## film of a-Sn$_{0.9}$La$_{0.1}$O$_{1.95}$ on SiGe
r2SCAN with hybrid band edges results
remark: a learned potential made the glass; this method failed its lab check
conduction band offset of Sn$_{0.9}$La$_{0.1}$O$_{1.95}$ with respect to SiGe: -0.892 eV
valence band offset of SiGe with respect to Sn$_{0.9}$La$_{0.1}$O$_{1.95}$: 3.372 eV

## I41md NbP(103) on C2/m Al2O3(100)
r2SCAN+rVV10 results
remark: this method failed a lab check: work of separation
ideal work of separation (W$_{sep}$): 0.38 J/m²

## film of a-La$_{0.6}$B$_{0.4}$O$_{1.5}$ on monolayer WS$_{2}$
r2SCAN with hybrid band edges results
remark: a learned potential made the glass; this method failed its lab check
conduction band offset of La$_{0.6}$B$_{0.4}$O$_{1.5}$ with respect to WS$_{2}$: 3.421 eV
valence band offset of WS$_{2}$ with respect to La$_{0.6}$B$_{0.4}$O$_{1.5}$: 0.895 eV

## P63mc AlN(10-10) on Im-3m Mo(110)
r2SCAN+rVV10 results
remark: this method missed its lab check
static relative permittivity of the film normal to the interface: 7.88